Computed values

Crystal  Space group  Theory  Unscreened plasma energy of the conduction electrons [eV]  Unscreened plasma energy (minimum over polarisation directions) [eV]  First (lowest) plasmon energy [eV]  Total solar absorptance of an opaque surface [%]  VLT (10 nm film) [%]  Hyperbolic spectral bandwidth Δ(ħω) [eV]
rhombohedral strontium phosphide (Sr$_2$P)  R-3m  r2SCAN+rVV10  1.58  1.34  9.89  76  59  0.00